Calculated properties

RPBE at r2SCAN's lattice predicts that the hydrogen-carbon pair (H(i)–C(O)) in ordered Hf0.5Zr0.5O2 (space group Pc) (polar orthorhombic phase, alternating Hf and Zr (001) planes, -3 charge state, 4-fold coordinated O site, C1 symmetry) (remark: the structure may be metastable in r2SCAN) has a bond length r(H–Zr) in the defect centre of 1.972 Å and an average distance between the defect C atom and 2 neighboring Zr atoms of 2.101 Å.